Calculated properties

NbMn in Cmmm, (010)-oriented surface, 4.5 Å film by DFT (PBE) → average nearest-neighbor distance 2.488 Å, film thickness measured between the outermost atomic centers 2.459 Å, minimum interatomic distance 2.364 Å
Ti<sub>2</sub>Ag in I4/mmm, (001)-oriented surface, 18.1 Å film by DFT (PBE) → average nearest-neighbor distance 2.851 Å, film thickness measured between the outermost atomic centers 16.05 Å, minimum interatomic distance 2.793 Å
LaRh<sub>2</sub>As<sub>2</sub> in P4/nmm, (100)-oriented surface, 8.7 Å film by DFT (PBE) → average nearest-neighbor distance 2.577 Å, film thickness measured between the outermost atomic centers 7.082 Å, minimum interatomic distance 2.418 Å
ordered Cs<sub>0.2</sub>K<sub>0.8</sub> in C2/m, (010)-oriented surface, 14.7 Å film by DFT-LDA → average nearest-neighbor distance 4.374 Å, film thickness measured between the outermost atomic centers 11.98 Å, minimum interatomic distance 4.317 Å
TaSe<sub>2</sub> in P6<sub>3</sub>/mmc, two-dimensional (2D) nanosheet, 3 layers by PBE+D3(BJ) → average nearest-neighbor distance 2.596 Å, vertical height h between the lowest and highest atoms 16.08 Å, mean interlayer distance 6.354 Å
LiPd in P-6m2, (11-20)-oriented surface, 5.5 Å film by DFT (PBEsol) → average nearest-neighbor distance 2.588 Å, film thickness measured between the outermost atomic centers 4.746 Å, minimum interatomic distance 2.522 Å
LiSn2As2, (11-20) film, about 8 Å thick, with Ga for the outermost Sn by DFT (PBEsol) → average nearest-neighbor distance 2.605 Å, vertical height h between the lowest and highest atoms 6.344 Å, nearest-neighbour separation between a substitutional atom and the host film 2.522 Å
Mo<sub>3</sub>TlTe<sub>3</sub> in P6<sub>3</sub>/m, (0001)-oriented surface, 9.1 Å film by DFT (PBEsol) → average nearest-neighbor distance 2.762 Å, film thickness measured between the outermost atomic centers 7.029 Å, minimum interatomic distance 2.410 Å
10H-PbI<sub>2</sub>, two-dimensional (2D) nanosheet, 2 layers by PBE+D3(BJ) → average nearest-neighbor distance 3.242 Å, vertical height h between the lowest and highest atoms 10.80 Å, mean interlayer distance 7.002 Å
YInTe2Cl2 in Pc, sheet, 2 layers by PBE+D3(BJ) → average nearest-neighbor distance 2.673 Å, vertical height h between the lowest and highest atoms 10.15 Å, mean interlayer distance 6.564 Å
ZnWO4, (001) film, about 7 Å thick, with Se for the outermost O by DFT (PBEsol) → average nearest-neighbor distance 1.999 Å, vertical height h between the lowest and highest atoms 8.121 Å, nearest-neighbour separation between a substitutional atom and the host film 2.428 Å
VF2 in P42/mnm, (001) surface, 6.5 Å film by DFT (PBEsol) → average nearest-neighbor distance 1.993 Å, film thickness measured between the outermost atomic centers 4.755 Å, minimum interatomic distance 1.982 Å
Fe<sub>4</sub>Co in I4/mmm, (001)-oriented surface, 14.3 Å film by DFT (PBE) → average nearest-neighbor distance 2.450 Å, film thickness measured between the outermost atomic centers 12.82 Å, minimum interatomic distance 2.448 Å
beta-Ga2O3 in C2/m, (100) surface, 12.1 Å film by DFT (PBE) → average nearest-neighbor distance 1.888 Å, film thickness measured between the outermost atomic centers 10.21 Å, minimum interatomic distance 1.851 Å
cristobalite-type GeO<sub>2</sub> in P4<sub>1</sub>2<sub>1</sub>2, (001)-oriented surface, 9.1 Å film by DFT (PBE) → average nearest-neighbor distance 1.751 Å, film thickness measured between the outermost atomic centers 8.717 Å, minimum interatomic distance 1.661 Å
Cu<sub>3</sub>Sn in P6<sub>3</sub>/mmc, (0001)-oriented surface, 4.3 Å film by DFT (PBE) → average nearest-neighbor distance 2.626 Å, film thickness measured between the outermost atomic centers 2.498 Å, minimum interatomic distance 2.565 Å
BiTeI in P6<sub>3</sub>mc, two-dimensional (2D) nanosheet, 1 layer by r2SCAN+D3(BJ) → average nearest-neighbor distance 3.118 Å, vertical height h between the lowest and highest atoms 3.785 Å, lattice constant a 4.365 Å
In5AsSb4 in I-4m2, (100) surface, 4.7 Å film by DFT (PBE) → average nearest-neighbor distance 2.776 Å, film thickness measured between the outermost atomic centers 3.229 Å, minimum interatomic distance 2.622 Å
LiFe<sub>6</sub>Ge<sub>4</sub> in R-3m, (0001)-oriented surface, 12.7 Å film by DFT (PBEsol) → average nearest-neighbor distance 2.431 Å, film thickness measured between the outermost atomic centers 11.53 Å, minimum interatomic distance 2.412 Å
Pt in Fm-3m, (110) surface, 12.6 Å film by DFT (PBE) → average nearest-neighbor distance 2.726 Å, film thickness measured between the outermost atomic centers 10.95 Å, minimum interatomic distance 2.698 Å
Au<sub>3</sub>Cu in Pm-3m, (111)-oriented surface, 11.5 Å film by DFT (PBEsol) → average nearest-neighbor distance 2.760 Å, film thickness measured between the outermost atomic centers 9.218 Å, minimum interatomic distance 2.719 Å
Th<sub>2</sub>Cu, slab model of the (101) surface, about 9 Å thick, with Au for the outermost Cu by DFT (PBEsol) → average nearest-neighbor distance 2.945 Å, vertical height h between the lowest and highest atoms 7.241 Å, nearest-neighbour separation between a substitutional atom and the host film 2.957 Å
Al4N3F3 in C2, (100) surface, 12.3 Å film by DFT (PBE) → average nearest-neighbor distance 1.866 Å, film thickness measured between the outermost atomic centers 11.60 Å, minimum interatomic distance 1.800 Å
RuIr<sub>6</sub> in C2/m, (100)-oriented surface, 8.5 Å film by DFT (PBEsol) → average nearest-neighbor distance 2.608 Å, film thickness measured between the outermost atomic centers 7.508 Å, minimum interatomic distance 2.552 Å